Computed values

Calculations on a bilayer of SnSSe (S-Sn-Se from the bottom) on SnSSe (Se-Sn-S from the bottom) in AcB BcA stacking (stacking written from the bottom layer up, anion sites capitalized) with optB86b-vdW (remark: not checked against measurements; sensitive to the choice of valence shells) yield an energy relative to AcB CaB stacking of 95.28 meV per unit cell and an interlayer separation measured between the facing planes of atoms of 3.690 Å.